DFT results

With MS0, we obtain for a sheet of Se8Sn3Ti (uniaxial strain of -0.75% in the sheet plane, transverse to the shortest primitive vector) a computed minimum direct band gap of 0.875 eV.